Task: estimate the r²SCAN+rVV10 result for the etch step (*Ge)GeHF2 + HF(g) + H2O(g) → *GeH + GeHF3(g) + H2O(g) (HF breaking the last Ge-Ge back bond, with H2O as the proton's relay) on H-Ge(111) surface with each top Ge atom singly terminated (in-plane cell area of 1.25 nm²).
Answer: Ge-F distance at the transition state (a bond that the reaction forms) 1.81 Å, O-H distance at the transition state (a bond that the reaction forms) 0.98 Å, Ge-H distance at the transition state (a bond that the reaction forms) 1.82 Å, fluorine–hydrogen separation in the transition state for the bond that breaks 3.31 Å, oxygen–hydrogen separation in the transition state for the bond that breaks 1.36 Å and TS bond distance of the Ge–Ge bond cleaved in the reaction 2.65 Å